First-principles data

wurtzite GaN in #186, In-for-Ga substitution adjacent to a Mn-for-Ga substitution (InGa–MnGa), charge 0, spin 2, about Cs symmetry, nucleus: Ga with 4 N at 1.92 to 1.96 Å, 3.22 Å from the atom with the most spin, mean of 2 alike by DD-PBE0 on HSE06 geometries (remark: the isotropic part lacks core polarization) → ⁶⁹Ga isotropic hyperfine coupling 15.4 MHz, b(⁶⁹Ga) (axial hf term, A∥ = a + 2b) 1.04 MHz
monoclinic Ga2O3, Li-for-Ga substitution adjacent to a Li-for-Ga substitution (LiGa–LiGa), charge -1, spin 1/2, on the Ga site with 4 O at a mean 1.84 Å and the Ga site with 4 O at a mean 1.84 Å, about C2 symmetry, nucleus: Ga with 6 O at 1.92 to 2.11 Å, 4.46 Å from the atom with the most spin, mean of 2 alike by r²SCAN on HSE06 geometries (remark: the isotropic part lacks core polarization; in a test radical the isotropic part was over 25% off the all-electron value) → ⁶⁹Ga isotropic hyperfine coupling -2.07 MHz, b(⁶⁹Ga) (axial hf term, A∥ = a + 2b) 0.15 MHz